DFT results

When rhombohedral Ca3Y3ScS8 (R-3m) is calculated with r²SCAN, the interband ε_2 at 0.5 eV is 6.1, the interband ε_2 at 0.75 eV is 2.1, the interband ε_2 at 1 eV is 0.86, the interband ε_2 at 1.25 eV is 0.59, the interband ε_2 at 1.5 eV is 0.30 and the interband ε_2 at 2 eV is 0.49.